Simulation summary

Task: estimate the rSCAN result for monoclinic LuInTa2O8 [P2] (remark: doubtful).
Answer: hole conductivity effective mass (directional harmonic mean) 1.617 m₀

Q: What does PET-OMat-S (machine-learned potential) give for monoclinic MgZnW2O8 [P2]?
A: The atomic volume is 11.5 Å3/atom.

Task: estimate the PBEsol result for an atomically thin sheet of TiVO4.
Answer: work function 6.25 eV

Q: What does r2SCAN give for orthorhombic Zr2WVO8 [Cmmm] (ε_biax = -1% in the (001) plane)?
A: The net spin moment is 0.25 μ_B/atom.

Task: estimate the LDA result for orthorhombic Ru3Ir5 [Amm2] (ε_biax = +2.4% in the (001) plane) (remark: doubtful: the k-mesh, or the interpolation on it, may be too coarse).
Answer: density of states within about 0.2 eV of the Fermi energy 1.050 states/eV per atom

In the lab, Se (P3221) shows a hole mass of 1.4 m_e (trigonal, density-of-states).
Q: What does r2SCAN+D3(BJ) give for trigonal Se [P3221]?
A: The hole conductivity effective mass (directional harmonic mean) is 0.392 m₀.

Task: estimate the GLLB-SC result for orthorhombic Cd4PTe2Br [Pmm2] (+2.4% [100] uniaxial strain, lateral dimensions fixed).
Answer: hole conductivity effective mass (directional harmonic mean) 0.372 m₀

Q: What does PBE give for trigonal Co2NCl [P3m1] (remark: doubtful)?
A: The net spin moment is 0.28 μ_B/atom.

Task: estimate the r2SCAN result for orthorhombic ordered TaGe0.5Si1.5 [Amm2].
Answer: density of states within about 0.2 eV of the Fermi energy 0.262 states/eV per atom

Q: What does LAK give for monoclinic VPtS4 [P2/m] (remark: doubtful: it includes the strain energy of another functional's geometry)?
A: The formation energy is -0.63 eV/atom.

Q: What does rev-vdW-DF2 give for trigonal GeBi3SbTe7 [P3m1] (under 1 GPa)?
A: The m_e* is 0.11 m₀.

Task: estimate the LDA result for LiAu3O2 [R-3m].
Answer: elastic tensor component C13 112.5 GPa, elastic tensor component C33 133.8 GPa, elastic tensor component C44 7.22 GPa, ν (Hill average) 0.473, longitudinal wave velocity of the polycrystalline aggregate 3.298 km/s and aggregate shear-wave velocity V_S 0.742 km/s

Task: estimate the PBE+D3(BJ) result for monoclinic ScAgBr4 [P2/m] ([001] axis strained uniaxially by -0.8%).
Answer: distance from scandium to the furthest atom in its first coordination sphere 2.694 Å and mean lateral strain ε_lat 0.173 %

Q: What does MACE-MPA-0 (machine-learned potential) give for Zn2SSe [P3m1] (+4.5% uniaxial strain along [11-20])?
A: The strain energy E_s is 9.775 meV per atom and the uniaxial stress (tension positive) is 3.114 GPa.

Task: estimate the r2SCAN result for trigonal Mg3P2 [P-3m1] (remark: without LO-TO splitting).
Answer: highest phonon wavenumber at q = 0 (without LO–TO splitting) 345 cm^-1

Task: estimate the PET-MAD-S 1.6 (machine-learned potential) result for WC-type TaC [P-6m2].
Answer: lowest optical phonon frequency at Γ (imaginary shown as negative) 430.1 cm^-1